Calculated properties

When an N vacancy near the interface of SiO2 on Si3N4 (0.7 Å into the amorphous Si3N4 from interface 1) is calculated with HSE06 hybrid DFT (remark: one site in one model; shallow levels aren't counted; the defect moves or rebonds away from this site), the equilibrium trap charge state with E_F at E_v of a-Si3N4 is 1 e and the stable charge state with the Fermi level at the conduction band minimum of a-Si3N4 is -1 e.